Calculated properties

BLYP predicts that Rb2MgSiTe4 (I-42m, tetragonal) has a direction-averaged hole mass m_h (harmonic mean) of 1.302 m₀, a Hill shear modulus of 5.98 GPa, an isotropic Young's modulus in the Voigt–Reuss–Hill (VRH) scheme of 15.50 GPa, an elastic modulus C11 of 20.10 GPa and an elastic modulus C12 of 8.93 GPa.
DFT-PBEsol predicts that ZnHgSnGeP4 (I-4, tetragonal) has a direction-averaged hole mass m_h (harmonic mean) of 0.114 m₀, a Hill shear modulus of 40.02 GPa, an isotropic Young's modulus in the Voigt–Reuss–Hill (VRH) scheme of 101.8 GPa, an elastic modulus C11 of 110.1 GPa, an elastic modulus C12 of 56.62 GPa and an elastic modulus C13 of 56.82 GPa.
GFN1-xTB (tight binding) predicts that B5N2P2As (I-4m2) has a direction-averaged hole mass m_h (harmonic mean) of 0.355 m₀, a Hill shear modulus of 163.4 GPa, an isotropic Young's modulus in the Voigt–Reuss–Hill (VRH) scheme of 389.4 GPa, an elastic modulus C11 of 453.9 GPa and an elastic modulus C12 of 47.42 GPa.
LAK gives Mg4SbPN6 (Cm, monoclinic) a direction-averaged hole mass m_h (harmonic mean) of 1.464 m₀.
rVV10 predicts that Mo2SSeTe2 (R3m, rhombohedral) has a direction-averaged hole mass m_h (harmonic mean) of 1.127 m₀, a Hill shear modulus of 30.37 GPa, an isotropic Young's modulus in the Voigt–Reuss–Hill (VRH) scheme of 75.27 GPa, an elastic modulus C11 of 145.3 GPa and an elastic modulus C12 of 38.00 GPa.
WC gives CuCNSe (R3m, rhombohedral) a direction-averaged hole mass m_h (harmonic mean) of 0.530 m₀.
DFT-PBEsol gives Ba2MgSb2 (Cmc21) a direction-averaged hole mass m_h (harmonic mean) of 0.327 m₀, a Hill shear modulus of 17.79 GPa, an isotropic Young's modulus in the Voigt–Reuss–Hill (VRH) scheme of 44.99 GPa, a Poisson's ratio from the Hill-averaged bulk and shear moduli of 0.264 and a v_L (polycrystal) of 3.384 km/s.
DFT-r2SCAN gives BaSn2S3 (C2/c) a direction-averaged hole mass m_h (harmonic mean) of 0.940 m₀.
vdW-DF-cx gives MgCd2ZnTe4 (Pmm2, orthorhombic) a direction-averaged hole mass m_h (harmonic mean) of 0.244 m₀.
WC predicts that K2ThSnS4 (P2/m, monoclinic) has a direction-averaged hole mass m_h (harmonic mean) of 0.591 m₀.
DFT-HSE06 predicts that Hg3ZnS2Te2 (Amm2, orthorhombic) has a direction-averaged hole mass m_h (harmonic mean) of 0.098 m₀.
MS0 gives Na2ZnSiTe4 (I-4, tetragonal) a direction-averaged hole mass m_h (harmonic mean) of 0.484 m₀.
PBEsol+D3 gives NaMgHgSb (F-43m) (remark: doubtful: the gap is so narrow that the bands may be inverted) a direction-averaged hole mass m_h (harmonic mean) of 0.102 m₀.
HLE17 gives CdZn3S3Se (Pmm2, orthorhombic) a direction-averaged hole mass m_h (harmonic mean) of 0.501 m₀.
optB86b-vdW predicts that Y2ZrO5 (Cmcm, orthorhombic) has a direction-averaged hole mass m_h (harmonic mean) of 1.312 m₀.
DFT-PBEsol predicts that Sr3SbBr3 (Pm-3m, cubic) has a direction-averaged hole mass m_h (harmonic mean) of 0.299 m₀, a Hill shear modulus of 17.45 GPa, an isotropic Young's modulus in the Voigt–Reuss–Hill (VRH) scheme of 43.51 GPa, an elastic modulus C11 of 71.55 GPa and an elastic modulus C12 of 7.13 GPa.
DFT-HSE06 gives BeHg3Te3S (R3m, rhombohedral) a direction-averaged hole mass m_h (harmonic mean) of 0.192 m₀ and a mixing energy relative to BeHg3Te4 and BeHg3S4 in the P-43m structure of 23.91 meV atom⁻¹.
r²SCAN+rVV10 predicts that CdAlAsO (Pca21, orthorhombic) has a direction-averaged hole mass m_h (harmonic mean) of 0.579 m₀.
mBEEF predicts that In4AlP5 (Imm2, orthorhombic) (remark: doubtful: the cell isn't fully relaxed) has a direction-averaged hole mass m_h (harmonic mean) of 0.254 m₀.
TASK gives MgGeAs2 (Pna21) a direction-averaged hole mass m_h (harmonic mean) of 0.333 m₀.
DFT-PBEsol gives YAlIn2N4 (P-42m, tetragonal) a direction-averaged hole mass m_h (harmonic mean) of 1.084 m₀, a Hill shear modulus of 47.80 GPa, an isotropic Young's modulus in the Voigt–Reuss–Hill (VRH) scheme of 128.9 GPa, an elastic modulus C11 of 190.2 GPa and an elastic modulus C12 of 122.9 GPa.
TASK predicts that RbScS2O8 (P-3m1, trigonal) (remark: doubtful) has a direction-averaged hole mass m_h (harmonic mean) of 3.477 m₀.
DFT-r2SCAN gives K4ZnBi2 (R-3m, rhombohedral) (remark: doubtful) a direction-averaged hole mass m_h (harmonic mean) of 1.489 m₀.
WC gives Fr2BaSrF6 (Fm-3m, cubic) (remark: doubtful) a direction-averaged hole mass m_h (harmonic mean) of 1.480 m₀.